clean W(110) vs. a-Si3N4 bearing 4.3 NH2/nm² and 4.3 NH/nm², initial uptake of (diisopropylamino)silane with no inhibitor, gas-phase precursor at a pressure of 10 Pa by transition-state theory on rev-vdW-DF2//r²SCAN+rVV10 (no better than guessing on published processes) (remark: this method missed its lab check on sticking probabilities; first steps on ideal surfaces, not a film's selectivity; one patch of a glass that a learned potential made; the slab has a lower form; this approach missed its lab check on selectivity; uptake on Si3N4 may be too low; uptake on W(110) may be too high) => decadic logarithm of the uptake rate ratio r(W(110))/r(Si3N4) at 150 °C 13.3, decadic logarithm of the uptake rate ratio r(W(110))/r(Si3N4) at 250 °C 12.0, decadic logarithm of the uptake rate ratio r(W(110))/r(Si3N4) at 350 °C 11.1